First-principles data

1. [Cu(C3H6NO2)(H2O)]⁰(aq), distorted T-shaped, singlet, ligand bound by 1 amine N and 1 carboxyl O; ligand, in any protonation state: L-alaninate: ωB97M-V/SMD//B3LYP-D4 with no outer waters WBI(Cu–N_amine) 0.25, Wiberg bond order of the Cu–O(carboxyl) bond 0.07, Cu–OH2 Wiberg bond index 0.18